DFT results

At the r²SCAN+rVV10 level, perovskite SrHfO3 with 1 substitutional Sc_Hf and 1 interstitial H in 8 formula units (relaxed to zero stress, lowest-energy configuration sampled, SG P1) (remark: not checked against measurements) shows a maximum displacement d_max of O from its ideal site of 0.53 Å, an average bond length d_av of H of 0.983 Å, a shortest bond distance involving hydrogen of 0.983 Å and an effective co-ordination number of hydrogen of 1. At the r²SCAN+rVV10 level, Ba-substituted perovskite SrZrO3 (2 Ba on Sr sites per 8 formula units) (one SQS supercell relaxed to zero stress, P21/m symmetry) (remark: not checked against measurements) shows a maximum displacement d_max of O from its ideal site of 0.45 Å. At the r²SCAN+rVV10 level, rutile-type TiO2 with 2 Al and 1 Mo substituted on the Ti sublattice per 8-formula-unit cell (Imm2 symmetry, lowest in energy of the configurations tested, relaxed at zero stress) (remark: not checked against measurements) shows a maximum displacement d_max of O from its ideal site of 0.08 Å. At the r²SCAN+rVV10 level, Hf-substituted perovskite SrTiO3 (1 Hf on Ti sites per 4 formula units) ((111) film, -2% epitaxial strain, P1 structure) (remark: not checked against measurements; for one orientation of the dopants) shows a maximum displacement d_max of O from its ideal site of 0.40 Å.